First-principles data

HfVP (Pnma); DFT (PBE); net moment 0.00 μB/atom
Ta3Nb3Pb2 (Pmm2); MACE-MPA-0 (machine-learned potential); lowest optical phonon at the zone centre (negative if imaginary) 62.89 cm⁻¹
ThPd2H2 (P6/mmm); MS2; energy of formation -0.49 eV/atom
wurtzite GaSb (P6_3mc), +3.38% shear strain between [1-100] and [11-20]; r2SCAN+D3(BJ); lowest optical phonon at the zone centre (negative if imaginary) 39.75 cm⁻¹
ScB3N4 (Pmm2); DFT (LDA) (remark: doubtful); density of states within about 0.2 eV of the Fermi level 0.105 states/eV per atom
BP (P-6m2); DFT (PBE); energy of formation 0.87 eV/atom; vs lab value: BP (cubic, F-43m): formation enthalpy = -27.6 kcal/mol (298 K)
Pd3Ag3Sn2 (Pmm2), on the lattice of Ni3Ag3Sn2; DFT (PBEsol); density of states within about 0.2 eV of the Fermi level 0.335 states/eV per atom
GaInO3 (R-3); DFT (PBE); energy of formation -1.67 eV/atom
GdCuAs2 (P4/nmm); DFT (PBE) (remark: doubtful); spin polarisation near the Fermi level -0.05 %
Sn2CGe (P-4m2); PET-OMAD-S (machine-learned potential); energy of formation 0.59 eV/atom
ordered InTe0.25Se0.25S0.5 (P3m1); DFT (LDA); lowest optical phonon at the zone centre (negative if imaginary) 27.34 cm⁻¹
AgCuS (Cmcm), -3.6% biaxial strain in the (010) plane; DFT (PBE); energy relative to the unstrained cell 12.04 meV/atom; mean in-plane stress, positive in tension -2.749 GPa
VGeSn (Fdd2); PW91; calculated band gap 0.00 eV
ScAlN2 (Cm), +1.5% uniaxial strain along [001]; DFT (r2SCAN); lattice constant a 5.826 Å; lattice constant b 10.03 Å; lattice constant c 5.002 Å; density 3.406 g/cm³; mean distance to the nearest neighbour 1.938 Å; shortest distance from Sc to its first shell of neighbours 2.062 Å
layered LiNiO2; WC; net moment 0.25 μB/atom
MgV2O4 (I4_1/amd), +0.5% biaxial strain in the (001) plane; CHGNet 0.3.0 (machine-learned potential); energy relative to the unstrained cell 0.264 meV/atom; mean in-plane stress, positive in tension 0.078 GPa
CaBe3O4 (P-62c); PBE0@PBE; calculated band gap 6.20 eV
K2NaCl3 (I4/mmm), -1% biaxial strain in the (001) plane; vdW-DF-cx; hole mass (harmonic mean over directions) 1.828 m_e; energy relative to the unstrained cell 0.901 meV/atom; mean in-plane stress, positive in tension -0.530 GPa
GeS, two-dimensional crystal; r2SCAN+rVV10; electron affinity 3.17 eV
ordered Sn0.5Ge2Si0.5N4 (Pm), -2.4% uniaxial strain along [100], other dimensions held; DFT (PBEsol); mean electron mass 0.27 m_e
Pb3SnO4 (Pm); rev-vdW-DF2 (remark: doubtful); hole mass (harmonic mean over directions) 1.059 m_e
Hf2ZrSe4Te2 (P3m1); DFT (PBEsol); density of states within about 0.2 eV of the Fermi level 0.205 states/eV per atom
ordered Zr1.5Ti1.5CN2 (Cm); DFT (PBEsol); density of states within about 0.4 eV of the Fermi level 0.333 states/eV per atom
PbSrHf2O6 (Pmm2); MACE-MPA-0 (machine-learned potential); shear modulus (Hill average) 69.60 GPa; Young's modulus (Hill average) 180.6 GPa; Poisson's ratio (Hill average) 0.297; longitudinal speed of sound in a polycrystal 5.297 km/s; transverse speed of sound in a polycrystal 2.844 km/s; elastic Debye temperature 388.4 K
half-Heusler TiCoSb; B3LYP; calculated band gap 1.95 eV
ordered Mg0.5Zn0.5Se (P3m1), +0.5% uniaxial strain along [1-100]; DFT (PBE); mean transverse strain -0.155 %
μ-Ta7Co6; MACE-MPA-0 (machine-learned potential); energy of formation -0.26 eV/atom
Fe2PtPd (I4/mmm); EAM (force field) (remark: without LO-TO splitting); top optical phonon 247 cm-1
rhombohedral BiAlO3 (R3c), -1.5% biaxial strain in the (0001) plane; r2SCAN+D4; mean electron mass 0.36 m_e
HfTa2Nb2C5 (R3m); SevenNet-0 (machine-learned potential); energy of formation -0.69 eV/atom
YRu3Si2 (P6/mmm); SCAN (remark: doubtful: it includes the strain energy of another functional's geometry); energy of formation -0.72 eV/atom
Mo4InSe8 (F-43m); DFT (PBE); net moment 0.00 μB/atom